First-principles data

r2SCAN+rVV10 gives KGaSb4 (space group Pnma) a volumetric mass density of 5.08 g/cm3, a ΔE vs. competing phases of -27 meV atom⁻¹ and a cohesive energy per atom of 2.83 eV atom⁻¹. r2SCAN+rVV10 gives Ba6Sb3O (space group #36) a volumetric mass density of 4.58 g/cm3, a ΔE vs. competing phases of 118 meV atom⁻¹, a cohesive energy per atom of 3.95 eV atom⁻¹ and a density of states at the Fermi energy of 0.25 per eV per atom. r2SCAN+rVV10 predicts that InGeTe3 (space group #162) has a volumetric mass density of 5.94 g/cm3, a ΔE vs. competing phases of -25 meV atom⁻¹ and a cohesive energy per atom of 3.11 eV atom⁻¹. r2SCAN+rVV10 predicts that Cs2HgAsI6 (space group Fm-3m) has a volumetric mass density of 5.23 g/cm3, a ΔE vs. competing phases of 51 meV atom⁻¹, a cohesive energy per atom of 2.25 eV atom⁻¹ and a density of states at the Fermi energy of 0.19 per eV per atom. r²SCAN predicts that Pr5Si4 (space group #92) has a volumetric mass density of 5.56 g/cm3, a ΔE vs. competing phases of -1 meV atom⁻¹ and a density of states at the Fermi energy of 0.69 per eV per atom. As measured, Pr5Si4 (P41212) has a density of 5.829 g/cm³ (X-ray). r2SCAN+U gives Cd3Ni3Sb4O16 (space group #14) a volumetric mass density of 6.65 g/cm3 and a ΔE vs. competing phases of 175 meV atom⁻¹. r²SCAN predicts that HfVF6 (space group #225) has a volumetric mass density of 4.25 g/cm3, a ΔE vs. competing phases of 0 meV atom⁻¹ and a cohesive energy per atom of 5.73 eV atom⁻¹. r²SCAN gives TlCuHfS3 (space group #63) a volumetric mass density of 7.02 g/cm3, a ΔE vs. competing phases of -66 meV atom⁻¹ and a cohesive energy per atom of 4.71 eV atom⁻¹.